First-principles data

When the point defect Pb_Sn (next to 8 In and 4 Sn) in Sn5In4 (No. 139) (sublattice concentration 1/15) is calculated with vdW-DF2 (remark: doubtful: it includes the strain energy of another functional's geometry), the substitution energy E_sub is -0.2 eV.